Computed values

LDA predicts that a sheet of hexagonal titanium diselenide (space group P6$_{3}$/mmc) (3 layers) has a density of states within about 0.2 eV of the Fermi level of 0.406 states/eV per atom.
r2SCAN predicts that monoclinic Ta$_{2}$TiC$_{2}$ (space group C2/c) has a lattice constant a of 5.360 Å, a lattice constant b of 9.343 Å and a lattice constant c of 5.373 Å.
r2SCAN gives monoclinic Zr$_{3}$PbSrO$_{8}$ (space group Cm) a shear modulus (Hill average) of 42.17 GPa, a Young's modulus (Hill average) of 111.3 GPa, an energy of mixing from Sr2Zr3O8 and Pb2Zr3O8 in the C2/m structure of -0.005 meV/atom, a Poisson's ratio (Hill average) of 0.320, a longitudinal speed of sound in a polycrystal of 5.289 km/s and a transverse speed of sound in a polycrystal of 2.723 km/s.
mBEEF gives BaSr2Ca3 (space group P4/mmm) a density of states within about 0.2 eV of the Fermi level of 1.379 states/eV per atom.
MS-B86bl predicts that the tetragonal In$_{5}$Co (100) surface (space group I4/mcm) (3.5 Å film) has a calculated band gap of 0.00 eV.
PBEsol gives SnGe3SSe3 (space group Pm) a mean distance from Se to its 6 nearest neighbours of 2.828 Å.
EV93 gives Cd$_{\mathrm{Tl}}$ in rhombohedral TlRbI$_{2}$ (space group R3m) (1 in 7) a net spin moment of the cell of 0.995 μB and a largest spin moment on one atom of 0.342 μB.
LDA predicts that orthorhombic In$_{4}$AuIrSr$_{2}$ (space group Amm2) has a density of states within about 0.2 eV of the Fermi level of 0.508 states/eV per atom.
PBEsol gives Ti$_{\mathrm{Nb}}$ (site 1 of 4) in orthorhombic IrWNb$_{6}$ (space group Amm2) (1 in 24) a density of states within about 0.4 eV of the Fermi level of 0.737 states/eV per atom.
r2SCAN gives Pt$_{\mathrm{Si}}$ in trigonal diiron silicide (space group P-3m1) (1 in 12) (remark: doubtful) a density of states within about 0.4 eV of the Fermi level of 0.593 states/eV per atom, a spin polarisation near the Fermi level of -10.97 %, a net spin moment of the cell of 40.32 μB and a largest spin moment on one atom of 2.795 μB.
HSE06 predicts that the orthorhombic SnNiSb (110) surface (space group Pmn2$_{1}$) (8.7 Å film) has a calculated band gap of 0.00 eV.
HSE06 gives the rhombohedral Pd$_{6}$La$_{2}$B (0001) surface (space group R-3m) (5.1 Å film) a work function of 3.48 eV.
r2SCAN gives Nb$_{\mathrm{Ti}}$ in hexagonal Ti$_{3}$Zr$_{3}$Ge$_{2}$P (space group P-62m) (1 in 9) a lattice constant a of 6.989 Å, a lattice constant c of 3.744 Å, a mean distance from the doped site to its 12 nearest neighbours of 2.912 Å and a change in volume per atom of 0.366 %.
optPBE-vdW gives the orthorhombic gallium niobate (010) surface (space group Pnc2) (9.3 Å film) an ionization potential of 8.88 eV.
PBEsol gives the monoclinic Al$_{2}$GaInO$_{6}$ (001) surface (space group C2/c) (10.4 Å film) an electron affinity of 5.34 eV.
HSE06 gives the tetragonal Al$_{2}$Ru$_{3}$TaTi$_{4}$ (110) surface (space group P4mm) (6.4 Å film) (remark: doubtful: it includes the strain energy of another functional's geometry) a surface energy of 2.17 J/m².